Computed values

Task: estimate the r2SCAN+D3(BJ) result for MoTiSe2Te2 (space group P3m1, no. 156).
Answer: a-axis length 3.508 Å and c-axis lattice parameter 13.42 Å